Compound  Symmetry  System  Method  Remark  Result
TaN  P-6m2, No. 187  cleavage fracture on (10-10) planes, WC-type structure, cut between atomic planes 1.70 Å apart, with N outermost on one side and Ta on the other  PBEsol on rescaled r2SCAN geometries  not checked against measurements; the clean faces are a reconstruction, which may need heat to form  relaxed work of separation (both faces together, in the 1×1 cell) 4.22 J/m²
α-cristobalite SiO2(101) with 4.9 single silanols per nm²  -  reaction O-V(NEtMe)3* → O-V(NEtMe)(NMeCHMe)* + HNEtMe (hydrogen transfer between ligands; following O-H* + V(NEtMe)4 → O-V(NEtMe)3* + HNEtMe; the grafted V is bonded to one O of the surface), 1.63 nm² cell  r2SCAN+rVV10  -  H-N distance at the transition state (a bond that the reaction forms) 1.32 Å; V-C distance at the transition state (a bond that the reaction forms) 2.22 Å; C-H distance at the transition state (a bond that the reaction breaks) 1.49 Å; V-N distance at the transition state (a bond that the reaction breaks) 2.02 Å; lower bound on the transition state's imaginary frequency 1507 cm-1
Ta substituting for Ru at the Σ3 (111)[1-10] symmetric tilt grain boundary in CsCl-type RuAl  -  substituting for Ru 1.2 Å from the boundary plane, one solute atom per 0.62 nm²  r2SCAN meta-GGA  not checked against measurements  segregation energy from a substitutional site in bulk RuAl (negative if bound) -0.45 eV
amorphous In-Ga-Zn-O (In:Ga:Zn = 1:4:1)  -  Ga atom (bonded to 5 O; 2.59 Å from the defect) at an O vacancy holding two H (charge +2; as one H on metal and a hydroxyl; the missing O was bonded to 3 Ga and 1 Zn; nearest metals Ga at 1.8 Å, Ga at 2.0 Å, Ga at 2.4 Å, Zn at 2.7 Å and Ga at 3.5 Å)  r2SCAN meta-GGA  such values missed their lab check; a learned potential made the glass; the sign means little, as η is near 1  quadrupole coupling C_Q of ⁷¹Ga -13.6 MHz; field-gradient asymmetry η 0.92